Calculated properties

## Mn4OsGa (space group C2/m)
PBEsol results
remark: doubtful
mean bond length between the Os site and its 12 nearest neighbours: 2.567 angstrom